Calculated properties

TiNi3Si8 in C2/m, Al substituting for Si (site 2 of 4), 1 in every 24 substituted by PBEsol => density of states within about 0.4 eV of the Fermi level 0.368 states/eV per atom
CaCuO2 in P4/mmm, V substituting for Cu, 1 in 8 by r²SCAN => density of states within about 0.4 eV of the Fermi level 0.154 states/eV per atom, spin polarisation near the Fermi level -34.11 %, net spin moment of the cell 0.279 μB, largest spin moment on one atom 0.384 μB
Zr3AlN in Cmcm, Hf substituting for Zr (14-fold site), Hf doping level: 16.7% by r2SCAN+SOC => density of states within about 0.4 eV of the Fermi level 0.533 states/eV per atom
Ta3NbRu4 in P4/mmm by HISS => density of states within about 0.4 eV of the Fermi level 0.564 states/eV per atom
Ru2CoCu in P-6m2, neutral Ru-on-Cu antisite defect, 36-atom host supercell by PBEsol => density of states within about 0.4 eV of the Fermi level 1.097 states/eV per atom, spin polarisation near the Fermi level 11.96 %, largest spin moment on one atom 1.296 μB
Nb2AlC MAX phase by PBEsol => density of states within about 0.4 eV of the Fermi level 0.372 states/eV per atom
USbTe in P4/nmm, Hf substituting for U, 1 in every 8 substituted by r²SCAN => density of states within about 0.4 eV of the Fermi level 0.781 states/eV per atom, spin polarisation near the Fermi level 75.34 %, net spin moment of the cell 19.29 μB, largest spin moment on one atom 2.671 μB
Ba3Sr3Ir3AlGa2 in Cm by optB86b-vdW => density of states within about 0.4 eV of the Fermi level 0.840 states/eV per atom